Calculated properties

compound; space group; method; volume per atom [A^3/atom]
MnO4Ta; P-1, triclinic; r2SCAN+rVV10; 10.9
AlFeLi2O4; I-42m, tetragonal; r2SCAN; 10.4